{"compound": "Mo5Ta4", "space_group": "P-3m1", "method": "MACE-MPA-0 (machine-learned potential)", "formation energy [eV/atom]": -0.19}